Calculated properties

| Formula | Symmetry | Case | Theory | Electron affinity [eV] |
|---|---|---|---|---|
| BaSrTe2 | R-3m | (11-20) surface, 9.6 Å film | HSE06 | 2.22 |
| MgN2Sn | No. 122 | (110) facet, 8.5 Å thick film | TPSS | 4.22 |